Relaxed structures from a DFT study of these cases:
- a Si dangling bond (backed by three Si) with added O near the interface of Si2N2O on Si(001)
- a Si dangling bond (backed by three Si) near the interface of Si2N2O on Si(001)

They can include metastable forms and reference structures, such as a clean host or a free molecule. Learned potentials proposed many of the starting structures, and made any amorphous part.

A periodic cell (H7N50O26Si161, charge -1), relaxed in r2SCAN:
244
Lattice="11.5491 0 0 0 11.5491 0 -0.0578 0.2343 28.0609" pbc="T T T"
O 7.32 7.54 0.118
N 11.347 0.236 0.202
N 3.521 3.29 0.395
Si 9.531 3.963 0.733
Si 6.553 11.502 0.67
Si 5.835 7.634 0.815
Si 1.407 0.293 0.929
Si 5.107 3.696 0.949
Si 1.285 7.662 0.949
Si 9.718 0.113 1.008
Si 2.091 3.998 1.165
Si 10.435 7.83 1.2
Si 1.881 9.747 2.034
Si 5.835 1.813 2.125
Si 5.925 9.646 2.076
Si 5.571 5.724 2.19
Si 9.594 5.856 2.193
Si 9.562 2.088 2.253
Si 1.69 2.063 2.432
Si 1.912 5.933 2.43
Si 9.721 9.731 2.361
Si 3.876 9.757 3.379
Si 3.823 1.91 3.504
Si 7.603 5.797 3.493
Si 7.65 1.996 3.598
Si 7.725 9.636 3.596
Si 11.473 5.741 3.665
Si 3.829 5.916 3.719
Si 0.104 9.746 3.653
Si 11.379 2.029 3.765
Si 7.679 0.044 4.932
Si 3.844 3.87 4.893
Si 7.654 3.924 4.932
Si 7.665 7.708 4.93
Si 11.531 7.756 4.943
Si 3.866 7.896 4.924
Si 3.828 11.588 4.899
Si 11.521 0.07 5.045
Si 11.474 3.917 5.097
Si 1.933 0.076 6.32
Si 5.747 0.071 6.281
Si 1.937 3.886 6.295
Si 5.737 3.921 6.286
Si 9.595 7.747 6.309
Si 1.927 7.785 6.287
Si 5.76 7.803 6.32
Si 9.572 11.588 6.346
Si 9.531 3.921 6.364
Si 5.753 2.004 7.646
Si 1.944 5.825 7.625
Si 1.93 1.995 7.679
Si 9.572 1.982 7.687
Si 5.734 5.84 7.654
Si 9.584 5.836 7.701
Si 1.904 9.697 7.671
Si 5.763 9.726 7.679
Si 9.574 9.671 7.698
Si 3.846 2.022 9.026
Si 7.654 2 9.037
Si 11.528 1.998 9.007
Si 0.012 5.8 8.989
Si 3.824 5.817 9.031
Si 7.65 5.832 9.041
Si -0.018 9.69 9.028
Si 3.833 9.716 9.036
Si 7.658 9.72 9.069
Si 0.009 7.721 10.328
Si 3.83 7.755 10.345
Si -0.014 0.092 10.371
Si 3.84 0.123 10.386
Si 7.662 0.114 10.425
Si -0.003 3.899 10.405
Si 3.821 3.908 10.437
Si 7.664 3.901 10.426
Si 7.647 7.763 10.37
Si 9.619 7.729 11.642
Si 9.62 0.105 11.735
Si 1.914 0.165 11.732
Si 5.727 7.726 11.72
Si 1.92 7.76 11.701
Si 5.732 0.127 11.789
Si 1.895 3.901 11.826
Si 5.74 3.884 11.807
Si 9.617 3.895 11.771
Si 1.91 9.744 12.959
Si 5.704 9.676 12.997
Si 9.633 9.655 12.951
Si 5.756 5.819 13.128
Si 1.926 5.875 13.122
Si 9.582 5.862 13.064
Si 9.665 1.982 13.181
Si 1.894 1.998 13.268
Si 5.728 2.011 13.266
Si 7.679 9.544 14.211
Si 3.779 9.702 14.34
Si 0.006 9.832 14.282
Si 11.498 5.997 14.394
Si 7.745 1.939 14.531
Si 3.857 5.806 14.515
Si 7.688 5.779 14.478
Si -0.027 2.045 14.694
Si 3.794 1.988 14.713
Si 7.673 11.37 15.598
Si 3.786 7.812 15.72
Si 7.616 7.754 15.738
Si -0.011 8.005 15.666
Si 0.006 4.194 15.849
Si 7.836 3.888 15.905
Si 3.806 11.444 15.911
Si 11.446 11.502 15.94
Si 3.815 4.005 16.085
Si 9.574 8.232 16.912
Si 5.857 10.695 16.893
Si 1.863 7.877 17.078
Si 5.664 8.182 17.055
Si 5.907 3.666 17.216
Si 9.38 11.129 17.172
Si 9.748 4.424 17.327
Si 1.808 4.646 17.319
Si 1.833 11.112 17.253
O 9.298 1.017 18.006
N 1.693 6.31 18.008
N 1.9 9.456 17.979
N 9.127 9.601 18.057
N 6.095 2.193 18.252
H 10.094 3.356 18.288
O 5.33 7.264 18.413
O 1.504 3.499 18.47
Si 9.786 6.591 18.463
N 1.939 0.665 18.592
N 6.329 4.693 18.602
Si 6.162 0.496 18.723
N 8.28 7.171 19.084
Si 1.736 2.207 19.411
Si 5.517 5.972 19.402
Si 8.857 1.462 19.493
Si 6.656 3.267 19.493
Si 8.327 8.861 19.489
N 11.033 7.053 19.64
N 4.86 11.202 19.587
Si 3.323 0.344 19.705
Si 1.125 6.558 19.663
Si 1.66 9.466 19.688
N 7.501 0.486 19.873
N 3.386 2.051 19.948
H 7.914 6.684 19.897
O 6.841 9.402 19.922
N 8.253 3.024 19.962
N 4.124 5.13 19.971
O 0.088 9.653 20.06
N 2.12 7.913 20.31
O 10.126 1.16 20.452
N 2.511 10.652 20.609
Si 4.131 3.407 20.658
N 1.343 5.293 20.73
Si 10.868 8.387 20.749
Si 5.524 10.006 20.741
O 5.726 3.124 20.831
O 6.315 6.467 20.785
N 0.812 2.477 20.916
N 9.251 8.791 20.956
Si 2.994 5.462 21.198
N 4.754 8.563 21.388
Si 7.482 0.342 21.594
Si 10.857 2.063 21.594
Si 8.434 3.27 21.684
O 10.046 3.488 21.776
Si 1.337 3.893 21.773
N 3.057 3.878 21.85
Si 3.099 8.117 21.771
N 6.004 11.153 21.973
H 7.713 4.455 22.137
Si 5.936 7.427 22.071
O -0.002 8.134 22.205
Si 2.419 10.781 22.292
N 8.695 10.983 22.347
N 8.029 1.778 22.482
N 3.039 6.569 22.472
Si 8.713 9.299 22.499
O 3.593 0.204 22.741
N 7.174 8.492 22.72
N 2.634 9.251 22.938
O 1.081 11.376 22.928
Si 5.125 0.368 23.206
N 10.753 1.415 23.214
Si 9.134 0.729 23.407
N 5.101 2.078 23.356
H 5.959 2.607 23.442
N 0.754 4.268 23.363
N 5.382 6.304 23.357
H 6.784 8.819 23.606
Si 11.187 8.112 23.799
Si 0.805 1.085 23.922
Si 3.772 5.901 23.908
O 7.893 6.208 23.915
N 9.817 9.195 23.908
N 2.114 2.185 23.974
N 10.514 6.584 24.079
Si 3.777 2.596 24.295
N 3.461 4.294 24.421
Si 11.285 5.118 24.366
Si 6.458 6.049 24.634
Si 2.41 9.267 24.632
Si 1.814 3.801 24.754
N 1.047 8.173 24.822
N 5.466 11.415 24.789
Si 9.15 5.981 24.87
N 8.542 11.614 24.916
N 9.838 4.39 25.005
H 5.299 10.462 25.085
H 2.082 10.606 25.081
O 6.579 4.565 25.282
Si 9.245 10.085 25.274
N 3.307 6.696 25.386
O 0.6 0.658 25.473
O 3.875 9.116 25.455
N 0.902 5.358 25.666
O 5.969 7.209 25.696
Si 1.644 6.941 25.928
N 4.111 2.062 25.961
O 8.124 9.176 26.049
Si 5.445 1.018 26.053
N 6.888 2.009 26.14
Si 4.452 7.724 26.113
O 8.64 6.547 26.289
O 10.414 10.539 26.307
Si 8.288 1.032 26.38
N 9.837 1.785 26.353
N 1.634 3.17 26.405
Si 9.78 3.487 26.455
Si 11.008 0.503 26.574
Si 6.898 3.672 26.626
Si 8.403 7.944 27.065
Si 2.95 2.385 27.176
Si 0.861 4.448 27.262
N 8.391 3.884 27.408
O 5.483 11.691 27.439
N 1.585 7.355 27.498
O 5.789 4.247 27.611
N 10.802 4.138 27.664
O 4.617 7.94 27.714
O 9.838 8.218 27.72
O 2.455 0.954 27.838
N 8.162 0.311 28.012

A periodic cell (H7N50O26Si161, net moment 1 μB), relaxed in r2SCAN:
244
Lattice="11.5491 0 0 0 11.5491 0 -0.0578 0.2343 28.0609" pbc="T T T"
N 11.314 0.215 0.165
O 7.321 7.448 0.173
N 3.481 3.32 0.375
Si 9.48 3.915 0.691
Si 6.535 11.466 0.662
Si 5.857 7.611 0.833
Si 1.364 0.318 0.888
Si 5.074 3.681 0.949
Si 1.242 7.761 0.857
Si 10.294 7.823 0.927
Si 9.689 0.081 0.97
Si 2.048 4.021 1.129
Si 1.849 9.777 2.027
Si 5.791 1.787 2.127
Si 9.564 5.863 2.094
Si 5.923 9.624 2.093
Si 9.511 2.061 2.234
Si 5.538 5.709 2.195
Si 1.858 5.991 2.342
Si 9.715 9.674 2.289
Si 1.651 2.082 2.409
Si 7.596 5.795 3.45
Si 3.858 9.748 3.363
Si 3.779 1.903 3.49
Si 7.612 1.98 3.587
Si 11.424 5.773 3.592
Si 7.737 9.626 3.575
Si 0.063 9.736 3.621
Si 11.335 2.03 3.734
Si 3.766 5.926 3.675
Si 3.792 3.879 4.867
Si 7.634 3.928 4.905
Si 7.653 7.695 4.909
Si 11.504 7.754 4.924
Si 3.832 7.889 4.91
Si 3.793 11.579 4.886
Si 7.665 11.578 4.923
Si 11.487 0.068 5.016
Si 11.446 3.942 5.044
Si 5.706 3.927 6.248
Si 1.898 0.066 6.301
Si 5.722 0.061 6.258
Si 1.894 3.885 6.272
Si 9.512 3.925 6.334
Si 9.573 7.745 6.295
Si 1.897 7.779 6.273
Si 5.739 7.796 6.292
Si 9.552 11.589 6.335
Si 5.727 2.005 7.615
Si 1.915 5.821 7.612
Si 5.712 5.836 7.633
Si 1.896 1.99 7.657
Si 9.558 1.988 7.669
Si 9.565 5.834 7.686
Si 1.876 9.691 7.659
Si 5.739 9.718 7.66
Si 9.555 9.67 7.686
Si 3.821 2.018 9.001
Si 7.632 2.003 9.012
Si 11.506 1.996 9.001
Si -0.012 5.795 8.981
Si 3.802 5.811 9.012
Si 7.628 5.826 9.023
Si 3.809 9.711 9.019
Si 11.508 9.687 9.022
Si 7.636 9.717 9.051
Si -0.011 7.718 10.32
Si 3.811 7.75 10.328
Si 3.819 0.119 10.368
Si 7.643 0.114 10.406
Si 11.515 0.088 10.367
Si -0.022 3.896 10.399
Si 3.8 3.901 10.419
Si 7.645 3.898 10.412
Si 7.631 7.76 10.353
Si 9.599 7.724 11.634
Si 9.598 0.103 11.729
Si 1.899 0.16 11.726
Si 5.709 7.719 11.705
Si 1.904 7.755 11.69
Si 5.713 0.125 11.773
Si 1.879 3.897 11.816
Si 5.72 3.878 11.792
Si 9.598 3.89 11.764
Si 9.615 9.651 12.946
Si 1.898 9.736 12.952
Si 5.689 9.671 12.983
Si 5.741 5.812 13.114
Si 1.915 5.871 13.113
Si 9.565 5.858 13.057
Si 9.646 1.98 13.179
Si 1.882 1.995 13.262
Si 5.712 2.007 13.255
Si 7.661 9.537 14.208
Si 3.768 9.694 14.339
Si -0.006 9.821 14.28
Si 11.487 5.991 14.387
Si 7.725 1.939 14.532
Si 3.846 5.802 14.51
Si 7.672 5.774 14.472
Si 3.784 1.988 14.711
Si 11.511 2.039 14.693
Si 7.654 11.366 15.59
Si 7.592 7.745 15.738
Si 3.781 7.803 15.723
Si -0.025 7.994 15.669
Si 0.001 4.192 15.846
Si 7.821 3.89 15.908
Si 3.799 11.441 15.905
Si 11.439 11.491 15.937
Si 3.811 4.007 16.087
Si 9.554 8.213 16.911
Si 5.845 10.696 16.902
Si 1.858 7.867 17.085
Si 5.65 8.177 17.078
Si 5.9 3.685 17.239
Si 9.366 11.115 17.163
Si 9.742 4.419 17.324
Si 1.804 4.65 17.326
Si 1.831 11.103 17.26
O 9.294 1.009 17.984
N 1.699 6.306 18.025
N 1.916 9.444 17.976
N 9.1 9.586 18.042
N 6.096 2.205 18.256
H 10.097 3.341 18.269
O 5.33 7.274 18.448
O 1.498 3.504 18.475
Si 9.775 6.578 18.475
N 1.943 0.661 18.595
N 6.323 4.708 18.632
Si 6.166 0.507 18.729
N 8.265 7.151 19.104
Si 1.742 2.207 19.411
Si 8.869 1.464 19.474
Si 6.663 3.271 19.504
Si 5.516 5.988 19.453
Si 8.307 8.851 19.484
N 11.036 7.041 19.635
N 4.872 11.216 19.603
Si 3.33 0.345 19.709
Si 1.136 6.556 19.691
Si 1.675 9.452 19.689
N 7.516 0.485 19.862
N 3.391 2.056 19.941
N 8.266 3.024 19.946
H 7.928 6.68 19.941
O 6.828 9.39 19.938
N 4.121 5.133 19.993
O 0.093 9.65 20.013
N 2.132 7.91 20.337
O 10.151 1.174 20.418
N 2.531 10.634 20.602
Si 4.137 3.41 20.656
Si 10.857 8.401 20.712
O 5.729 3.114 20.838
N 1.366 5.31 20.781
Si 5.526 10.019 20.762
N 0.832 2.483 20.921
O 6.257 6.484 20.872
N 9.245 8.806 20.929
Si 3.025 5.468 21.254
N 4.747 8.608 21.453
Si 7.514 0.35 21.584
Si 10.868 2.069 21.576
Si 8.459 3.282 21.666
O 10.074 3.503 21.754
Si 1.367 3.89 21.777
Si 3.1 8.131 21.818
N 3.082 3.868 21.874
N 6.049 11.153 21.983
H 7.721 4.461 22.09
Si 5.926 7.471 22.169
O -0.009 8.168 22.164
Si 2.435 10.782 22.281
N 8.742 10.996 22.315
N 8.061 1.789 22.468
N 3.1 6.578 22.52
Si 8.704 9.31 22.477
O 3.635 11.727 22.709
N 7.209 8.477 22.774
O 1.096 11.449 22.832
N 2.581 9.259 22.986
Si 5.152 0.329 23.22
N 10.772 1.435 23.2
Si 9.156 0.732 23.396
N 5.178 2.042 23.39
H 6.059 2.537 23.445
N 0.827 4.247 23.408
N 5.398 6.488 23.577
Si 11.078 8.033 23.719
O 7.901 6.003 23.814
H 6.985 8.62 23.762
Si 0.831 1.105 23.887
N 10.508 6.449 23.868
N 9.765 9.137 23.883
N 2.217 2.139 23.959
Si 3.805 5.996 24.023
Si 3.882 2.62 24.304
N 3.508 4.329 24.448
Si 11.304 5.064 24.372
Si 2.141 9.345 24.636
Si 1.899 3.701 24.673
Si 9.181 5.857 24.739
Si 6.564 6.067 24.74
N 0.857 8.168 24.811
N 5.424 11.358 24.812
N 9.878 4.271 24.941
H 1.661 10.658 24.935
N 8.532 11.589 24.879
H 5.441 10.388 25.094
O 6.513 4.513 25.272
Si 9.207 10.036 25.256
N 3.188 6.785 25.428
O 0.579 0.76 25.456
N 0.676 5.484 25.819
O 3.377 9.314 25.755
Si 1.484 6.957 25.851
O 6.624 7.167 25.901
N 4.127 2.07 25.974
O 8.014 9.203 25.955
Si 5.419 0.971 26.066
N 6.859 1.959 26.144
O 8.928 6.466 26.186
O 10.429 10.516 26.235
Si 8.254 0.981 26.348
N 9.788 1.737 26.342
N 1.64 3.228 26.338
Si 9.752 3.433 26.417
Si 10.976 0.486 26.525
Si 6.862 3.633 26.602
Si 3.495 7.959 26.656
Si 8.056 7.757 26.776
Si 2.938 2.418 27.145
Si 0.786 4.409 27.233
N 8.365 3.865 27.357
N 1.919 7.655 27.377
O 5.438 11.656 27.46
O 5.786 4.195 27.632
O 9.555 8.24 27.559
N 10.775 3.995 27.675
O 2.404 1.001 27.804
O 4.637 8.031 27.758
N 8.131 0.273 28

A periodic cell (H7N50O26Si161, net moment 1 μB), relaxed in r2SCAN:
244
Lattice="11.5491 0 0 0 11.5491 0 -0.0578 0.2343 28.0609" pbc="T T T"
O 7.321 7.541 0.122
N 11.346 0.237 0.204
N 3.518 3.29 0.395
Si 9.527 3.964 0.728
Si 6.554 11.502 0.664
Si 5.835 7.634 0.81
Si 1.404 0.294 0.923
Si 5.104 3.693 0.947
Si 1.277 7.665 0.944
Si 9.717 0.114 1.003
Si 2.09 4 1.155
Si 10.426 7.834 1.201
Si 5.834 1.811 2.13
Si 5.924 9.646 2.078
Si 1.882 9.749 2.053
Si 5.573 5.724 2.191
Si 9.587 5.855 2.195
Si 9.56 2.092 2.256
Si 1.696 2.067 2.44
Si 1.914 5.932 2.431
Si 9.718 9.735 2.367
Si 3.88 9.758 3.383
Si 3.827 1.903 3.508
Si 7.601 5.797 3.495
Si 7.649 1.994 3.6
Si 7.722 9.64 3.599
Si 11.468 5.75 3.659
Si 3.83 5.914 3.717
Si 0.102 9.75 3.657
Si 11.38 2.027 3.763
Si 7.678 0.045 4.94
Si 3.842 3.869 4.899
Si 7.653 3.925 4.936
Si 7.665 7.708 4.932
Si 3.864 7.895 4.929
Si 3.83 11.586 4.91
Si 11.529 7.758 4.951
Si 11.521 0.073 5.054
Si 11.479 3.922 5.097
Si 1.935 0.075 6.325
Si 5.748 0.071 6.288
Si 1.937 3.885 6.299
Si 5.737 3.919 6.289
Si 9.592 7.749 6.312
Si 1.927 7.785 6.29
Si 5.76 7.803 6.32
Si 9.532 3.921 6.362
Si 9.571 11.589 6.351
Si 1.943 5.827 7.629
Si 1.928 1.994 7.684
Si 5.751 2.004 7.652
Si 9.575 1.984 7.689
Si 5.734 5.84 7.655
Si 9.586 5.837 7.702
Si 1.904 9.696 7.675
Si 5.763 9.725 7.683
Si 9.575 9.672 7.701
Si 3.846 2.023 9.031
Si 7.655 2.002 9.038
Si 11.528 1.999 9.011
Si 0.011 5.799 8.991
Si 3.825 5.816 9.032
Si 7.65 5.829 9.04
Si -0.018 9.69 9.031
Si 3.833 9.716 9.038
Si 7.659 9.719 9.069
Si 0.009 7.721 10.328
Si 3.831 7.755 10.345
Si -0.014 0.091 10.373
Si 3.839 0.121 10.387
Si 7.663 0.113 10.423
Si -0.003 3.9 10.407
Si 3.819 3.909 10.439
Si 7.664 3.902 10.427
Si 7.65 7.762 10.368
Si 9.62 7.727 11.642
Si 9.62 0.105 11.735
Si 1.914 0.166 11.733
Si 5.729 7.723 11.719
Si 1.92 7.759 11.7
Si 5.733 0.127 11.787
Si 1.894 3.902 11.826
Si 5.739 3.883 11.808
Si 9.617 3.895 11.771
Si 9.633 9.655 12.949
Si 1.91 9.743 12.955
Si 5.706 9.675 12.994
Si 5.757 5.818 13.127
Si 1.926 5.875 13.121
Si 9.581 5.861 13.064
Si 9.664 1.982 13.18
Si 1.894 1.999 13.267
Si 5.727 2.01 13.265
Si 7.681 9.542 14.212
Si 3.778 9.701 14.338
Si 0.007 9.832 14.281
Si 11.499 5.997 14.394
Si 7.745 1.938 14.531
Si 3.856 5.806 14.514
Si 7.689 5.777 14.479
Si -0.027 2.046 14.694
Si 3.793 1.988 14.712
Si 7.671 11.37 15.595
Si 3.786 7.812 15.718
Si 7.615 7.751 15.739
Si -0.013 8.005 15.663
Si 0.005 4.194 15.848
Si 7.835 3.886 15.905
Si 3.806 11.443 15.907
Si 11.445 11.504 15.937
Si 3.815 4.006 16.083
Si 9.574 8.231 16.913
Si 5.856 10.694 16.893
Si 1.862 7.877 17.079
Si 5.663 8.181 17.056
Si 5.905 3.663 17.218
Si 9.38 11.127 17.174
Si 9.748 4.423 17.328
Si 1.807 4.648 17.32
Si 1.831 11.111 17.254
O 9.297 1.016 18.003
N 1.692 6.311 18.006
N 1.897 9.456 17.976
N 9.126 9.599 18.054
N 6.095 2.192 18.25
H 10.098 3.353 18.285
O 5.329 7.263 18.411
O 1.504 3.499 18.468
Si 9.787 6.589 18.466
N 1.939 0.664 18.589
N 6.328 4.692 18.6
Si 6.162 0.496 18.723
N 8.28 7.17 19.081
Si 1.736 2.207 19.411
Si 5.517 5.971 19.402
Si 8.858 1.462 19.492
Si 6.657 3.266 19.493
Si 8.326 8.859 19.49
N 11.033 7.051 19.64
N 4.86 11.201 19.583
Si 3.324 0.344 19.703
Si 1.125 6.558 19.665
Si 1.659 9.465 19.689
N 7.502 0.485 19.871
N 3.387 2.051 19.946
H 7.912 6.683 19.893
O 6.839 9.401 19.916
N 8.254 3.025 19.96
N 4.124 5.129 19.97
O 0.087 9.652 20.058
N 2.121 7.913 20.309
O 10.127 1.159 20.45
N 2.512 10.652 20.607
Si 4.131 3.406 20.657
N 1.344 5.292 20.73
Si 10.868 8.386 20.749
Si 5.524 10.004 20.738
O 5.726 3.122 20.83
O 6.316 6.465 20.784
N 0.813 2.476 20.915
N 9.251 8.788 20.956
Si 2.995 5.461 21.199
N 4.754 8.562 21.387
Si 7.483 0.341 21.592
Si 10.857 2.063 21.592
Si 8.435 3.271 21.682
O 10.048 3.488 21.776
Si 1.337 3.893 21.772
Si 3.1 8.117 21.77
N 3.058 3.877 21.851
N 6.004 11.152 21.969
H 7.713 4.455 22.137
Si 5.937 7.427 22.07
O -0.001 8.134 22.205
Si 2.419 10.78 22.29
N 8.694 10.982 22.347
N 8.03 1.778 22.48
N 3.038 6.569 22.473
Si 8.712 9.298 22.499
O 3.593 0.204 22.742
N 7.172 8.496 22.718
N 2.635 9.251 22.937
O 1.081 11.373 22.927
Si 5.126 0.366 23.203
N 10.754 1.415 23.213
Si 9.135 0.729 23.402
N 5.105 2.076 23.356
H 5.962 2.607 23.432
N 0.756 4.269 23.365
N 5.382 6.305 23.358
H 6.763 8.849 23.586
Si 11.189 8.114 23.798
Si 0.805 1.083 23.918
Si 3.772 5.9 23.907
O 7.894 6.21 23.916
N 9.818 9.195 23.909
N 2.116 2.183 23.973
N 10.517 6.585 24.081
Si 3.78 2.595 24.289
N 3.462 4.293 24.422
Si 11.286 5.119 24.366
Si 6.459 6.052 24.633
Si 2.413 9.27 24.63
Si 1.816 3.797 24.747
N 1.049 8.176 24.824
N 5.47 11.412 24.787
Si 9.151 5.983 24.869
N 8.545 11.615 24.916
N 9.839 4.392 25.007
H 5.305 10.459 25.084
H 2.084 10.609 25.081
O 6.578 4.568 25.284
Si 9.246 10.085 25.273
N 3.308 6.693 25.39
O 0.6 0.657 25.472
O 3.875 9.116 25.457
N 0.9 5.362 25.673
O 5.971 7.209 25.7
Si 1.645 6.943 25.924
Si 5.446 1.017 26.047
N 4.111 2.06 25.958
N 6.889 2.008 26.141
Si 4.454 7.725 26.11
O 8.123 9.18 26.052
O 8.641 6.547 26.29
O 10.411 10.54 26.314
Si 8.288 1.032 26.374
N 9.837 1.786 26.358
N 1.631 3.166 26.402
Si 9.778 3.487 26.454
Si 11.007 0.503 26.568
Si 6.897 3.673 26.622
Si 8.4 7.945 27.062
Si 2.95 2.385 27.168
Si 0.856 4.444 27.253
N 8.389 3.885 27.408
O 5.483 11.693 27.438
N 1.583 7.367 27.497
O 5.79 4.24 27.614
N 10.802 4.133 27.669
O 4.615 7.94 27.715
O 9.834 8.221 27.724
O 2.456 0.958 27.845
N 8.163 0.312 28.015

A periodic cell (H7N50O26Si161, charge -1), relaxed in r2SCAN:
244
Lattice="11.5491 0 0 0 11.5491 0 -0.0578 0.2343 28.0609" pbc="T T T"
N 11.312 0.218 0.153
O 7.315 7.453 0.16
N 3.483 3.323 0.365
Si 9.478 3.918 0.69
Si 6.529 11.469 0.659
Si 5.852 7.615 0.828
Si 1.362 0.321 0.882
Si 5.078 3.688 0.94
Si 1.234 7.764 0.851
Si 10.287 7.827 0.919
Si 9.684 0.086 0.967
Si 2.049 4.022 1.124
Si 1.846 9.782 2.013
Si 5.794 1.794 2.106
Si 9.563 5.868 2.078
Si 5.924 9.627 2.078
Si 9.509 2.061 2.219
Si 5.532 5.714 2.18
Si 1.855 5.995 2.331
Si 9.713 9.679 2.273
Si 1.647 2.082 2.396
Si 7.593 5.801 3.438
Si 3.857 9.75 3.352
Si 3.779 1.912 3.475
Si 7.61 1.986 3.576
Si 11.422 5.776 3.582
Si 7.737 9.627 3.566
Si 0.059 9.741 3.61
Si 11.332 2.038 3.724
Si 3.763 5.932 3.666
Si 3.792 3.884 4.851
Si 7.635 3.932 4.888
Si 7.649 7.7 4.896
Si 11.502 7.76 4.909
Si 3.831 7.895 4.898
Si 3.79 11.586 4.868
Si 7.663 11.584 4.904
Si 11.484 0.073 4.999
Si 11.443 3.945 5.03
Si 5.72 0.064 6.242
Si 5.705 3.935 6.235
Si 1.895 0.072 6.286
Si 1.893 3.892 6.258
Si 9.511 3.933 6.323
Si 9.571 7.748 6.285
Si 1.894 7.785 6.262
Si 5.737 7.8 6.283
Si 9.549 11.593 6.322
Si 1.895 1.997 7.643
Si 5.726 2.011 7.598
Si 1.915 5.825 7.599
Si 5.709 5.84 7.623
Si 1.873 9.698 7.646
Si 5.736 9.724 7.647
Si 9.555 1.994 7.654
Si 9.562 5.838 7.677
Si 9.552 9.675 7.673
Si 3.819 2.025 8.987
Si 7.63 2.007 8.999
Si 11.504 2.001 8.988
Si -0.012 5.801 8.97
Si 3.8 5.817 9.002
Si 7.626 5.833 9.014
Si 3.806 9.716 9.008
Si 7.633 9.722 9.041
Si 11.506 9.692 9.011
Si -0.013 7.723 10.311
Si 3.808 7.755 10.319
Si 7.626 7.765 10.345
Si 3.817 0.127 10.357
Si 7.64 0.12 10.395
Si 11.513 0.094 10.356
Si 3.799 3.907 10.409
Si 7.643 3.902 10.401
Si 11.526 3.901 10.389
Si 9.596 7.731 11.624
Si 9.595 0.109 11.718
Si 1.896 0.165 11.716
Si 5.705 7.726 11.697
Si 1.902 7.761 11.683
Si 5.71 0.13 11.763
Si 1.877 3.902 11.808
Si 5.718 3.884 11.782
Si 9.595 3.896 11.754
Si 1.896 9.742 12.946
Si 9.613 9.657 12.938
Si 9.563 5.864 13.048
Si 5.685 9.677 12.976
Si 5.737 5.818 13.106
Si 1.912 5.877 13.106
Si 5.71 2.014 13.247
Si 9.644 1.985 13.171
Si 1.879 2 13.255
Si 7.657 9.545 14.197
Si 3.766 9.701 14.331
Si -0.01 9.826 14.27
Si 11.483 5.997 14.378
Si 7.723 1.945 14.522
Si 3.844 5.807 14.501
Si 7.668 5.782 14.462
Si 3.782 1.993 14.702
Si 11.508 2.043 14.684
Si 7.653 11.371 15.583
Si 3.778 7.808 15.716
Si 7.591 7.753 15.727
Si -0.026 8 15.662
Si -0.001 4.198 15.838
Si 7.817 3.897 15.898
Si 3.795 11.447 15.9
Si 11.438 11.494 15.932
Si 3.808 4.012 16.08
Si 9.551 8.22 16.901
Si 5.844 10.702 16.892
Si 1.855 7.872 17.074
Si 5.649 8.184 17.067
Si 5.898 3.692 17.227
Si 1.83 11.109 17.25
Si 9.364 11.121 17.152
Si 9.739 4.425 17.313
Si 1.801 4.654 17.315
O 9.292 1.015 17.977
N 1.696 6.31 18.017
N 1.915 9.45 17.97
N 9.098 9.593 18.036
N 6.092 2.21 18.249
H 10.089 3.349 18.263
O 5.328 7.281 18.44
O 1.494 3.509 18.469
Si 9.771 6.584 18.463
N 1.939 0.666 18.588
N 6.32 4.714 18.624
Si 6.162 0.512 18.719
N 8.262 7.157 19.098
Si 1.738 2.213 19.402
Si 5.514 5.994 19.443
Si 8.864 1.469 19.465
Si 6.658 3.276 19.494
Si 8.304 8.858 19.474
N 11.033 7.046 19.626
N 4.869 11.223 19.597
Si 3.326 0.35 19.701
Si 1.132 6.56 19.68
Si 1.673 9.457 19.679
N 7.512 0.491 19.854
N 3.387 2.062 19.935
N 8.261 3.029 19.939
H 7.927 6.687 19.936
O 6.825 9.395 19.935
N 4.118 5.139 19.985
O 0.092 9.656 20.008
N 2.129 7.914 20.329
O 10.147 1.18 20.411
Si 4.134 3.416 20.648
N 2.529 10.639 20.594
Si 10.854 8.406 20.703
O 5.726 3.121 20.83
N 1.361 5.315 20.773
Si 5.523 10.026 20.755
N 0.828 2.489 20.913
O 6.252 6.49 20.864
N 9.242 8.813 20.92
Si 3.02 5.474 21.245
N 4.743 8.615 21.447
Si 7.511 0.356 21.576
Si 10.864 2.074 21.569
Si 8.454 3.286 21.658
O 10.068 3.509 21.745
Si 1.363 3.896 21.77
Si 3.095 8.137 21.81
N 3.079 3.875 21.865
N 6.045 11.16 21.976
H 7.716 4.466 22.081
Si 5.922 7.477 22.162
O -0.014 8.17 22.155
Si 2.43 10.787 22.273
N 8.739 11.002 22.306
N 8.056 1.794 22.461
N 3.098 6.584 22.511
Si 8.702 9.316 22.468
O 3.631 11.731 22.701
N 7.207 8.48 22.767
O 1.092 11.459 22.822
N 2.574 9.264 22.977
Si 5.148 0.336 23.214
N 10.767 1.441 23.191
Si 9.151 0.737 23.391
N 5.17 2.05 23.379
H 6.051 2.542 23.448
N 0.822 4.251 23.399
N 5.396 6.49 23.567
Si 11.073 8.036 23.711
O 7.899 6.007 23.802
H 6.997 8.608 23.76
Si 0.826 1.112 23.881
N 10.504 6.452 23.859
N 9.762 9.142 23.872
N 2.212 2.147 23.95
Si 3.802 6.001 24.015
Si 3.876 2.625 24.299
N 3.503 4.335 24.44
Si 11.3 5.067 24.364
Si 2.133 9.348 24.629
Si 1.893 3.71 24.672
Si 9.176 5.858 24.731
Si 6.562 6.069 24.731
N 0.852 8.168 24.802
N 5.421 11.365 24.803
N 9.874 4.274 24.931
H 1.646 10.659 24.924
N 8.526 11.593 24.871
H 5.455 10.395 25.082
Si 9.202 10.042 25.247
O 6.513 4.514 25.258
O 0.575 0.764 25.447
N 3.186 6.793 25.417
O 3.368 9.321 25.746
N 0.681 5.481 25.804
Si 1.482 6.958 25.844
O 6.622 7.171 25.888
O 8.009 9.204 25.939
N 4.122 2.073 25.965
Si 5.416 0.976 26.062
N 6.854 1.965 26.132
O 8.922 6.469 26.175
O 10.428 10.52 26.218
Si 8.249 0.985 26.346
N 9.785 1.741 26.327
N 1.638 3.229 26.332
Si 9.747 3.436 26.411
Si 10.973 0.49 26.521
Si 6.859 3.638 26.595
Si 3.49 7.966 26.65
Si 8.055 7.762 26.77
Si 2.936 2.42 27.143
Si 0.785 4.409 27.231
N 8.362 3.869 27.349
N 1.914 7.657 27.367
O 5.435 11.657 27.449
O 9.549 8.246 27.546
O 5.78 4.209 27.615
N 10.77 4.002 27.663
O 4.636 8.039 27.745
O 2.401 1 27.791
N 8.126 0.276 27.985
